[DFT (r2SCAN)] rutile VO2 (space group P42/mnm), Br substituting for O, 1 in 16: electron spin polarization in an energy window around E_F = 98.45 %, total magnetic moment per cell = 9 μ_B, maximum local spin moment = 1.109 μ_B
[hybrid DFT (HSE06)] Co₄PdNi (space group Amm2, orthorhombic), (010) face, 5.1 Å thick film: calculated band gap = 0.00 eV
[DFT-PBEsol] Ba₂MnO₃ (space group C2/c, monoclinic), La substitutional on Ba (La_Ba) (site 2 of 2), substituted fraction x = 1/8 (remark: not the ground state): ΔE_sub = -0.48 eV
[hybrid DFT (HSE06)] Nb₅Ni (space group Cmmm, orthorhombic): calculated band gap = 0.00 eV
[DFT (r2SCAN)] Tc₂P₃ (space group C2/m, monoclinic), (100) face, 20.4 Å thick film: mean nearest-neighbour distance = 2.337 angstrom, distance between the top and bottom atomic planes of the slab = 18.95 angstrom, smallest interatomic separation = 2.227 angstrom
[GAM] SrAuBi (space group F-43m): DOS near E_F (about ±0.4 eV) = 0.189 states/eV per atom
[DFT-PBEsol] Fe₃Co₇ (space group P-6m2, hexagonal), Ru substitutional on Fe (Ru_Fe) (site 1 of 2), doped with 11.1% ruthenium (remark: doubtful): DOS near E_F (about ±0.4 eV) = 1.335 states/eV per atom, electron spin polarization in an energy window around E_F = -12.04 %, total magnetic moment per cell = 27.41 μ_B, maximum local spin moment = 1.878 μ_B
[BEEF-vdW] Ga₃AlNP₃ (space group P3m1, trigonal), neutral native Ga interstitial (Gaᵢ), periodic cell with 32 atoms (remark: doubtful): total magnetic moment per cell = 0.112 μ_B, maximum local spin moment = 0.025 μ_B
[DFT-PBEsol] C14 Laves phase KAg₂, Hf substitutional on K (Hf_K), substituted fraction x = 1/12 (remark: doubtful): ΔE_sub = 1.59 eV
[OFR2] Hf₆CrPb₂ (space group P-62m, hexagonal): DOS near E_F (about ±0.4 eV) = 0.823 states/eV per atom
[DFT-PBEsol] CsRbIn₂O₂ (space group Cm, monoclinic): bulk modulus K = 24 GPa
[DFT (LDA)] Ga₃BAs₄ (space group P1, triclinic), neutral Ga-site vacancy (V_Ga) (site 3 of 3), 32-atom host supercell, chemical potentials taken from the elemental phases (remark: doubtful: it includes the strain energy of another functional's geometry): defect formation energy = 2.87 eV
[hybrid DFT (HSE06)] chalcopyrite ZnSiN₂, Mg substitutional on Zn (Mg_Zn), substituted fraction x = 1/10: calculated widest gap in the density of states around E_F = 4.589 eV, calculated gap between the highest occupied and lowest unoccupied levels = 4.589 eV
[DFT (r2SCAN)] Cs₂PtF₄Cl₂ (space group I4/mmm, tetragonal), (100) face, 13.9 Å thick film: surface energy per unit area = 0.18 J/m^2
[DFT-PBEsol] MgCd₃Zn₂O₆ (space group Pm, monoclinic), neutral Cd-site vacancy (V_Cd) (site 3 of 3), 24-atom host supercell, chemical potentials taken from the elemental phases: defect formation energy = 4.96 eV
[r2SCAN+SOC] Sc₂Pd₂Sn (space group R-3m, rhombohedral): DOS near E_F (about ±0.2 eV) = 0.209 states/eV per atom
[DFT (r2SCAN)] NaBaGaF₆ (space group P312, trigonal), neutral Cu interstitial defect (Cuᵢ), 27-atom host supercell, chemical potentials taken from the elemental phases: defect formation energy = 2.89 eV
[mBEEF] Mo₆PtAl (space group P-4m2, tetragonal), neutral Mo antisite on the Al site (Mo_Al), 32-atom host supercell, chemical potentials taken from the elemental phases (remark: doubtful: it includes the strain energy of another functional's geometry): defect formation energy = 1.33 eV
[DFT (r2SCAN)] ScNiAl2, (001) film, about 13 Å thick, with Ga for the outermost Al: work function Φ = 4.33 eV
[vdW-DF-cx] RuPt₈ (space group I4/mmm, tetragonal), (110) face, 17.6 Å thick film (remark: doubtful: it includes the strain energy of another functional's geometry): surface energy per unit area = 2.39 J/m^2
[HSE06+D3] Al₂Te₅ (space group C2/m, monoclinic), 2D slab, number of layers: 1: calculated E_g^dir = 2.136 eV
[DFT (r2SCAN)] Ba₂SrPd (space group Immm, orthorhombic), Cd substitutional on Pd (Cd_Pd), doped with 11.1% cadmium: lattice parameter a = 4.672 angstrom, lattice constant b = 6.210 angstrom, length of lattice vector c = 13.78 angstrom, ⟨d⟩ from the doped site to its 6 NNs = 3.328 angstrom, change in cell volume per atom = 2.118 %
[DFT (r2SCAN)] HfVGe (space group Fmmm): lattice parameter a = 5.233 angstrom, lattice constant b = 5.234 angstrom, length of lattice vector c = 14.36 angstrom, crystal density = 10.20 g/cm3, mean nearest-neighbour distance = 2.643 angstrom, average bond length from Ge to its 9 closest atoms = 2.675 angstrom
[r2SCAN+rVV10] ordered MoS₀.₅Te₁.₅ (space group Pm, monoclinic): DOS near E_F (about ±0.4 eV) = 0.306 states/eV per atom
[r2SCAN+rVV10] Cu3Au-type PtNi₃, Ta substitutional on Ni (Ta_Ni), substituted fraction x = 1/24 (remark: doubtful: it includes the strain energy of another functional's geometry): ΔE_sub = -1.35 eV
[v2-sregTM] Ca₅LaN₄ (space group C2/m, monoclinic), (100) face, 7.6 Å thick film: DOS near E_F (about ±0.2 eV) = 0.522 states/eV per atom
[r2SCAN+rVV10+SOC] HfTi3Cu2 (space group P4mm), neutral Ti vacancy (12-fold site), 24-atom cell: DOS near E_F (about ±0.4 eV) = 0.849 states/eV per atom
[DFT-PBEsol] W2Ir5Pt (space group Amm2), neutral W vacancy (site 1 of 2), 32-atom cell, from the pure elements: defect formation energy = 2.04 eV
[r2SCAN+SOC] TaCuGaAl (space group Pmmm), neutral Ga-on-Cu antisite, 32-atom cell: DOS near E_F (about ±0.4 eV) = 0.247 states/eV per atom
[WC] ZrFe₅Ga₇ (space group C2, monoclinic), neutral Ga-site vacancy (V_Ga) (next to 6 Fe, 7 Ga and 1 Zr), 26-atom host supercell, chemical potentials taken from the elemental phases (remark: doubtful: it includes the strain energy of another functional's geometry): defect formation energy = 2.05 eV
[hybrid DFT (HSE06)] InGa₆AlP₈ (space group P1, triclinic), neutral Ga-site vacancy (V_Ga) (site 2 of 6), 32-atom host supercell, chemical potentials taken from the elemental phases (remark: doubtful: it includes the strain energy of another functional's geometry): defect formation energy = 3.29 eV
[r2SCAN+D3(BJ)-ATM] MoIr₅ (space group C2/m, monoclinic), (010) face, 5.8 Å thick film: DOS near E_F (about ±0.2 eV) = 1.113 states/eV per atom